DFT results

monoclinic hafnia [#14], Ti_Hf center, neutral by DFT-r2SCAN -> Ti off-centering distance d_off 0.08 angstrom